Calculated properties

The band of the symmetric Hf-O stretch of O bonded to two Hf and Mo (mixed with the antisymmetric Mo-F stretch of F bonded to Hf and Mo; Hf-O stretch of OH bonded to two Hf; one mode per cell) at the reacting site before the step O-MoF5* + H2O → O-MoF4(OH)* + HF (earlier: MoF6 binds at O-H and loses F as HF) on hydroxylated monoclinic HfO2(-111), with 2.3 terminal OH and 2.3 bridging OH per nm² (1.3 nm² cell) was studied in r2SCAN+rVV10 (remark: other bonds also changed, which the equation doesn't show; less sure, as it couples to atoms that were held), where its participation of the named motion in the band equals 37 %.
Within r2SCAN+rVV10, the band of the bend of OH bonded to Si (mixed with the Si-O stretch of OH bonded to Si; motion of the slab's own bonds; the 3rd highest in wavenumber of 3 such; 3 modes per cell) on amorphous SiO2 with 4.1 OH per nm² (1.5 nm² cell) (remark: one small patch, and a learned potential made the glass; less sure, as it couples to atoms that were held) is found to have a participation of the named motion in the band of 59 %.
The band of the bend of OH bonded to two Al (mixed with the rock of CH3 bonded to Si; the lower in wavenumber of 2 such; 3 modes per cell) at the reacting site before the step O-SiMe3* + ZnEt2 → O-ZnEt* + SiMe3Et (earlier: SiMe3(NMe2) binds at O-H and loses NMe2 as HNMe2) on OH-terminated α-Al2O3(0001) with 15.3 bridging OH nm⁻² (1.4 nm² surface cell) was studied in r2SCAN+rVV10, where its participation of the named motion in the band equals 53 %.